[DFT-r2SCAN] orthorhombic perovskite PbZrO₃ (Pbam): position of the strongest Raman peak = 61 cm-1, % of total integrated Raman intensity in the dominant peak = 23, absolute Raman scattering efficiency of the strongest line = 330 ×10⁻⁹ per cm per sr, Raman efficiency (total) = 1400 ×10⁻⁹ per cm per sr, mean optical dielectric constant = 5.65 [lab value: electronic permittivity 4.8]
[DFT-r2SCAN] lanthanum indium sulfide La₃InS₆ (P2₁2₁2): position of the strongest Raman peak = 349 cm-1, % of total integrated Raman intensity in the dominant peak = 22, absolute Raman scattering efficiency of the strongest line = 540 ×10⁻⁹ per cm per sr, Raman efficiency (total) = 2500 ×10⁻⁹ per cm per sr, mean optical dielectric constant = 6.97
[DFT-r2SCAN] lithium tantalum oxide LiTaO₂ (P6₃/mmc): position of the strongest Raman peak = 422 cm-1, % of total integrated Raman intensity in the dominant peak = 74, absolute Raman scattering efficiency of the strongest line = 1000 ×10⁻⁹ per cm per sr, Raman efficiency (total) = 1400 ×10⁻⁹ per cm per sr, mean optical dielectric constant = 7.37
[DFT-r2SCAN] C3 Sr3 Te1 (P-6m2): position of the strongest Raman peak = 150 cm-1, % of total integrated Raman intensity in the dominant peak = 51, absolute Raman scattering efficiency of the strongest line = 650 ×10⁻⁹ per cm per sr, Raman efficiency (total) = 1300 ×10⁻⁹ per cm per sr, mean optical dielectric constant = 5.40
[DFT-r2SCAN] Hf7ZrO16 (I-4m2): position of the strongest Raman peak = 312 cm-1, % of total integrated Raman intensity in the dominant peak = 54, absolute Raman scattering efficiency of the strongest line = 240 ×10⁻⁹ per cm per sr, Raman efficiency (total) = 440 ×10⁻⁹ per cm per sr, mean optical dielectric constant = 4.77
[DFT-r2SCAN] Ag1 Bi1 O8 Se2 (I-4): position of the strongest Raman peak = 804 cm-1, % of total integrated Raman intensity in the dominant peak = 41, absolute Raman scattering efficiency of the strongest line = 1600 ×10⁻⁹ per cm per sr, Raman efficiency (total) = 3900 ×10⁻⁹ per cm per sr, mean optical dielectric constant = 4.60
[DFT-r2SCAN] Na5Pr4Ge4O16F (I-4): position of the strongest Raman peak = 796 cm-1, % of total integrated Raman intensity in the dominant peak = 17, absolute Raman scattering efficiency of the strongest line = 48 ×10⁻⁹ per cm per sr, Raman efficiency (total) = 290 ×10⁻⁹ per cm per sr, mean optical dielectric constant = 3.19
[DFT-r2SCAN] Bi1 La3 O4 Se3 (Amm2): position of the strongest Raman peak = 204 cm-1, % of total integrated Raman intensity in the dominant peak = 70, absolute Raman scattering efficiency of the strongest line = 140000 ×10⁻⁹ per cm per sr, Raman efficiency (total) = 200000 ×10⁻⁹ per cm per sr, mean optical dielectric constant = 7.77
[r2SCAN+rVV10 and r2SCAN] magnesium mercury cadmium telluride MgHg₂CdTe₄ (I-42m): position of the strongest Raman peak = 128 cm-1, % of total integrated Raman intensity in the dominant peak = 24, absolute Raman scattering efficiency of the strongest line = 590 ×10⁻⁹ per cm per sr, Raman efficiency (total) = 2500 ×10⁻⁹ per cm per sr, mean optical dielectric constant = 8.90
[DFT-r2SCAN] yttrium scandium oxide Y₇ScO₁₂ (C2/c): position of the strongest Raman peak = 378 cm-1, % of total integrated Raman intensity in the dominant peak = 19, absolute Raman scattering efficiency of the strongest line = 45 ×10⁻⁹ per cm per sr, Raman efficiency (total) = 230 ×10⁻⁹ per cm per sr, mean optical dielectric constant = 3.82
[r2SCAN+rVV10 and r2SCAN] CdZnSe2 (I-42d): position of the strongest Raman peak = 63 cm-1, % of total integrated Raman intensity in the dominant peak = 54, absolute Raman scattering efficiency of the strongest line = 240 ×10⁻⁹ per cm per sr, Raman efficiency (total) = 440 ×10⁻⁹ per cm per sr, mean optical dielectric constant = 6.49
[r2SCAN+rVV10 and r2SCAN] silver gallium aluminum selenide Ag₂GaAlSe₄ (I-4): position of the strongest Raman peak = 177 cm-1, % of total integrated Raman intensity in the dominant peak = 60, absolute Raman scattering efficiency of the strongest line = 3100 ×10⁻⁹ per cm per sr, Raman efficiency (total) = 5100 ×10⁻⁹ per cm per sr, mean optical dielectric constant = 6.84
[DFT-r2SCAN] O12 P2 S1 Ta1 Y1 (Cc): position of the strongest Raman peak = 1000 cm-1, % of total integrated Raman intensity in the dominant peak = 11, absolute Raman scattering efficiency of the strongest line = 41 ×10⁻⁹ per cm per sr, Raman efficiency (total) = 390 ×10⁻⁹ per cm per sr, mean optical dielectric constant = 2.76
[DFT-r2SCAN] Cs3 O8 Ta1 (I-42m): position of the strongest Raman peak = 898 cm-1, % of total integrated Raman intensity in the dominant peak = 22, absolute Raman scattering efficiency of the strongest line = 53 ×10⁻⁹ per cm per sr, Raman efficiency (total) = 240 ×10⁻⁹ per cm per sr, mean optical dielectric constant = 2.76
[r2SCAN+rVV10 and r2SCAN] Ga1 H8 Li1 N4 (P2₁): position of the strongest Raman peak = 3444 cm-1, % of total integrated Raman intensity in the dominant peak = 16, absolute Raman scattering efficiency of the strongest line = 110 ×10⁻⁹ per cm per sr, Raman efficiency (total) = 670 ×10⁻⁹ per cm per sr, mean optical dielectric constant = 2.68
[DFT-r2SCAN] B2 Ca3 O6 (R-3c): position of the strongest Raman peak = 933 cm-1, % of total integrated Raman intensity in the dominant peak = 26, absolute Raman scattering efficiency of the strongest line = 21 ×10⁻⁹ per cm per sr, Raman efficiency (total) = 78 ×10⁻⁹ per cm per sr, mean optical dielectric constant = 3.01
[DFT-r2SCAN] O9 P3 Sb1 (C222₁): position of the strongest Raman peak = 1285 cm-1, % of total integrated Raman intensity in the dominant peak = 14, absolute Raman scattering efficiency of the strongest line = 110 ×10⁻⁹ per cm per sr, Raman efficiency (total) = 770 ×10⁻⁹ per cm per sr, mean optical dielectric constant = 3.00
[r2SCAN+U and r2SCAN] SrNiTeO6 (P312): position of the strongest Raman peak = 608 cm-1, % of total integrated Raman intensity in the dominant peak = 43, absolute Raman scattering efficiency of the strongest line = 1600 ×10⁻⁹ per cm per sr, Raman efficiency (total) = 3800 ×10⁻⁹ per cm per sr, mean optical dielectric constant = 4.69
[r2SCAN+rVV10 and r2SCAN] zinc-blende CdSe (F-43m): position of the strongest Raman peak = 168 cm-1, % of total integrated Raman intensity in the dominant peak = 100, absolute Raman scattering efficiency of the strongest line = 130 ×10⁻⁹ per cm per sr, Raman efficiency (total) = 130 ×10⁻⁹ per cm per sr, mean optical dielectric constant = 6.53 [lab value: CdSe (wurtzite, P63mc): electronic permittivity 5.8]
[DFT-r2SCAN] copper tantalum vanadium sulfide Cu₆TaVS₈ (P-4m2): position of the strongest Raman peak = 396 cm-1, % of total integrated Raman intensity in the dominant peak = 30, absolute Raman scattering efficiency of the strongest line = 1300 ×10⁻⁹ per cm per sr, Raman efficiency (total) = 4400 ×10⁻⁹ per cm per sr, mean optical dielectric constant = 6.29
[DFT-r2SCAN] B1 K1 Mg1 O3 (P2₁3): position of the strongest Raman peak = 929 cm-1, % of total integrated Raman intensity in the dominant peak = 46, absolute Raman scattering efficiency of the strongest line = 22 ×10⁻⁹ per cm per sr, Raman efficiency (total) = 49 ×10⁻⁹ per cm per sr, mean optical dielectric constant = 2.37
[r2SCAN+rVV10 and r2SCAN] ordered MgTe₀.₅S₀.₅ (R3m): position of the strongest Raman peak = 266 cm-1, % of total integrated Raman intensity in the dominant peak = 36, absolute Raman scattering efficiency of the strongest line = 95 ×10⁻⁹ per cm per sr, Raman efficiency (total) = 260 ×10⁻⁹ per cm per sr, mean optical dielectric constant = 4.50
[DFT-r2SCAN] B1 H6 Li2 N1 (R-3): position of the strongest Raman peak = 2359 cm-1, % of total integrated Raman intensity in the dominant peak = 33, absolute Raman scattering efficiency of the strongest line = 150 ×10⁻⁹ per cm per sr, Raman efficiency (total) = 440 ×10⁻⁹ per cm per sr, mean optical dielectric constant = 2.33
[DFT-r2SCAN] AgAl3As2Se2 (P-4m2): position of the strongest Raman peak = 125 cm-1, % of total integrated Raman intensity in the dominant peak = 50, absolute Raman scattering efficiency of the strongest line = 880 ×10⁻⁹ per cm per sr, Raman efficiency (total) = 1800 ×10⁻⁹ per cm per sr, mean optical dielectric constant = 7.05
[DFT-r2SCAN] Ag2 O4 Si1 Zn1 (Pc): position of the strongest Raman peak = 856 cm-1, % of total integrated Raman intensity in the dominant peak = 52, absolute Raman scattering efficiency of the strongest line = 130 ×10⁻⁹ per cm per sr, Raman efficiency (total) = 250 ×10⁻⁹ per cm per sr, mean optical dielectric constant = 4.04
[DFT-r2SCAN] Hf1 O12 P3 Ta1 (R3c): position of the strongest Raman peak = 1120 cm-1, % of total integrated Raman intensity in the dominant peak = 9, absolute Raman scattering efficiency of the strongest line = 27 ×10⁻⁹ per cm per sr, Raman efficiency (total) = 300 ×10⁻⁹ per cm per sr, mean optical dielectric constant = 2.93
[DFT-r2SCAN] silver bismuth tungsten oxide AgBiW₂O₈ (I-4): position of the strongest Raman peak = 902 cm-1, % of total integrated Raman intensity in the dominant peak = 28, absolute Raman scattering efficiency of the strongest line = 860 ×10⁻⁹ per cm per sr, Raman efficiency (total) = 3000 ×10⁻⁹ per cm per sr, mean optical dielectric constant = 5.01
[r2SCAN+rVV10 and r2SCAN] NH₄NaPO₃F·H₂O (Pc): position of the strongest Raman peak = 999 cm-1, % of total integrated Raman intensity in the dominant peak = 10, absolute Raman scattering efficiency of the strongest line = 24 ×10⁻⁹ per cm per sr, Raman efficiency (total) = 230 ×10⁻⁹ per cm per sr, mean optical dielectric constant = 2.19
[r2SCAN+rVV10 and r2SCAN] barium tin telluride Ba₄SnTe₅ (I4): position of the strongest Raman peak = 119 cm-1, % of total integrated Raman intensity in the dominant peak = 59, absolute Raman scattering efficiency of the strongest line = 4100 ×10⁻⁹ per cm per sr, Raman efficiency (total) = 6900 ×10⁻⁹ per cm per sr, mean optical dielectric constant = 6.59
[DFT-r2SCAN] yttrium tin fluoride YSnF₇ (P2₁/c): position of the strongest Raman peak = 634 cm-1, % of total integrated Raman intensity in the dominant peak = 41, absolute Raman scattering efficiency of the strongest line = 32 ×10⁻⁹ per cm per sr, Raman efficiency (total) = 78 ×10⁻⁹ per cm per sr, mean optical dielectric constant = 2.19
[r2SCAN+rVV10 and r2SCAN] Cu2WSe4 (P-42m): position of the strongest Raman peak = 272 cm-1, % of total integrated Raman intensity in the dominant peak = 48, absolute Raman scattering efficiency of the strongest line = 3500 ×10⁻⁹ per cm per sr, Raman efficiency (total) = 7300 ×10⁻⁹ per cm per sr, mean optical dielectric constant = 6.64
[r2SCAN+rVV10 and r2SCAN] Cu1 P1 S4 Sr1 (I-4): position of the strongest Raman peak = 411 cm-1, % of total integrated Raman intensity in the dominant peak = 40, absolute Raman scattering efficiency of the strongest line = 2700 ×10⁻⁹ per cm per sr, Raman efficiency (total) = 6600 ×10⁻⁹ per cm per sr, mean optical dielectric constant = 5.24